Within r²SCAN, PdAuZnGa (F-43m) is found to have a 4s orbital population per Ga atom (occupied states) of 1.3, a centre of gravity of the occupied Ga 4s states with respect to the Fermi energy of -7.41 eV, a 4p orbital population per Ga atom (occupied states) of 2.7 and a centre of gravity of the occupied Ga 4p states with respect to the Fermi energy of -4.14 eV.